Simulation summary

| crystal | space group | case | theory | remark | net moment [μB/atom] | experiment |
|---|---|---|---|---|---|---|
| FePdNi₂ | P4/mmm, No. 123 | - | AM05 | - | 1.16 | - |
| Co₄PdPtNi₆ | P3m1, No. 156 | superlattice, 1/1 stacking | PBEsol | - | 0.95 | - |
| Pu₂Ir₃Rh₃B₄ | P6/mmm, No. 191 | superlattice, 1/1 stacking | LDA | doubtful: differences from other cells or methods may come from unequal k-meshes, smearings or other settings | 0.86 | - |
| MoFePt₂ | P4/mmm, No. 123 | - | r2SCAN | - | 0.88 | - |
| SmSc₂Pd₃ | P4/mmm, No. 123 | - | PBEsol+SOC | - | 0.98 | - |
| CoPd₃ | P6₃/mmc, No. 194 | - | HSE06 | - | 0.78 | CoPd3 (phase not stated): saturation moment per atom 0.84 μB |
| IrCoGe | P4/nmm, No. 129 | - | r2SCAN | doubtful: the cells may be in different spin or electronic states, so their differences needn't come from the stated change | 0.61 | - |
| Zr₂CuRh | Cmmm, No. 65 | superlattice, 2/2 stacking | PBEsol | - | 0.01 | - |
| InCrFBr₂ | P4/mmm, No. 123 | - | BEEF-vdW | - | 0.80 | - |
| GdLuCu₂Si₂ | P-3m1, No. 164 | superlattice, 1/1 stacking | PBEsol | - | 1.18 | - |
| NbFeNi2 | P4/mmm | - | LDA | - | 0.10 | - |
| Co₆NiPt | P4/mmm, No. 123 | superlattice, 2/2 stacking | HSE12 | - | 1.55 | - |